We ran LDA on CoIn<sub>2</sub> (I4/mcm, #140) (remark: doubtful) and found that its near-Fermi-level density of states (DOS, window half-width ≈ 0.2 eV) is 0.725 states/eV per atom.
When CrNb (Pm-3m) (on the lattice of TiNb) is calculated with PBEsol, the near-Fermi-level density of states (DOS, window half-width ≈ 0.2 eV) is 1.182 states/eV per atom, the avg. Fermi velocity v<sub>F</sub> is 4.270 10⁵ m/s and the maximum local spin moment is 0.000 μB.
We ran r2SCAN+rVV10 on V<sub>4</sub>CrNi (P4/mmm, #123) and found that its near-Fermi-level density of states (DOS, window half-width ≈ 0.2 eV) is 1.174 states/eV per atom.
We ran LDA on SbB<sub>3</sub>As<sub>4</sub> (P-4m2, #115) and found that its near-Fermi-level density of states (DOS, window half-width ≈ 0.2 eV) is 0.224 states/eV per atom.